PbZrO3 (Pnma) by PBE → calculated lowest direct band-gap energy E_dir 2.699 eV
aluminium tantalate (AlTaO4) (P-4m2), at 16 gigapascals by r²SCAN → calculated lowest direct band-gap energy E_dir 3.585 eV